formula; symmetry; case; method; remark; isotropic ²⁹Si hyperfine coupling a [MHz]; axial ²⁹Si hyperfine coupling b (A∥ = a + 2b) [MHz]
zinc-blende Si0.5Ge0.5; -; Cd_{Si} center, an ordered alloy, charge 0, spin 1, about C3v symmetry, nucleus: Si with 4 Ge at 2.40 Å, 5.96 Å from the atom with the most spin, mean of 6 alike; DFT-HSE06; "the ground state is unsure; probably depends on the cell's size; the isotropic part lacks core polarization"; -2.63; -1.27
diamond cubic elemental silicon; Fd-3m, No. 227; nearest-neighbor Au_{Si}–Ga_{Si} pair, charge +1, spin 1/2, about Cs symmetry, nucleus: Si with 3 Si at 2.34 to 2.37 Å and 1 Ga at 2.39 Å, 6.12 Å from the atom with the most spin; DD-PBE0 on HSE06 geometries; the isotropic part lacks core polarization; -12.8; -4.92
α-quartz SiO2; P3221; Ga on Si's site next to interstitial K, charge +1, spin 1/2, about C1 symmetry, nucleus: Si with 4 O at 1.59 to 1.69 Å, 1.69 Å from the atom with the most spin; DD-PBE0 on HSE06 geometries; "HSE06, which gave the structure, may spread the hole too far; the isotropic part lacks core polarization"; 30.0; -0.75
HfSiO4 (hafnium orthosilicate); I41/amd, No. 141; nearest-neighbor P_{Si}–Si_{Hf} pair, charge 0, spin 1/2, about C1 symmetry, nucleus: Si with 3 O at 1.75 to 1.78 Å, part of the defect and with the most spin; PBEsol on HSE06 geometries; the isotropic part lacks core polarization; -2506; -41.0
4H-carborundum; P63mc, No. 186; nearest-neighbor Cl_{C}–Ti_{Si} pair, 4H polytype, charge -1, spin 1, on the quasi-cubic site of C and the quasi-cubic site of Si, about Cs symmetry, nucleus: Si with 3 C at 1.82 to 1.84 Å and 1 Cl at 2.22 Å, 3.8 Å from the atom with the most spin, mean of 2 alike; r2SCAN on HSE06 geometries; the isotropic part lacks core polarization; -23.0; -2.16
Si2N2O; Cmc21; Ni on Si's site, charge -2, spin 1, about C1 symmetry, nucleus: Si with 1 O at 1.57 Å and 3 N at 1.74 to 1.75 Å, 3.06 Å from the atom with the most spin; r2SCAN on HSE06 geometries; the isotropic part lacks core polarization; -9.47; -0.90
argutite (germanium oxide); -; nearest-neighbor As_{Ge}–Si_{Ge} pair, charge 0, spin 1/2, about C2v symmetry, nucleus: Si with 6 O at 1.78 to 1.86 Å, part of the defect, 2.86 Å from the atom with the most spin; r2SCAN on HSE06 geometries; "this charge is never the stable one; the isotropic part lacks core polarization"; -22.4; 0.25
wurtzite aluminium nitride; -; nearest-neighbor Hf_{Al}–Si_{Al} pair, charge +1, spin 1/2, about C1 symmetry, nucleus: Si with 4 N at 1.73 to 1.78 Å, part of the defect, 3.25 Å from the atom with the most spin; r2SCAN on HSE06 geometries; "sensitive to the k-mesh; the isotropic part lacks core polarization"; -87.1; -3.10
β-trisilicon tetranitride; -; Hg_{Si} center, charge 0, spin 1, about Cs symmetry, nucleus: Si with 4 N at 1.71 to 1.73 Å, 1.73 Å from the atom with the most spin; DFT-HSE06; the isotropic part lacks core polarization; 13.7; 0.15
ZrSiO4; I41/amd; vacancy of O next to a vacancy of Si, charge -3, spin 1/2, about Cs symmetry, nucleus: Si with 4 O at 1.62 Å, 3.65 Å from the atom with the most spin; PBEsol on HSE06 geometries; the isotropic part lacks core polarization; -23.3; -1.02